First-principles data

| Crystal | System | Method | Remark | Stable charge across the gap of Si0.5Ge0.5 [e] |
|---|---|---|---|---|
| Ge on Si's site near the interface of pseudomorphic Si0.5Ge0.5 on Si(001) | 3.4 Å into the Si from interface 1, at a site bonded to 4 Si | HISS | one site in one model; shallow levels aren't counted | 0.00 |
| a Si dangling bond (backed by three O) with P in place of the Si near the interface of SiO2 on Si0.5Ge0.5(001) strained to Si | 3.2 Å into the amorphous SiO2 from interface 2 | r2SCAN | one site in one model; shallow levels aren't counted | 0.00 |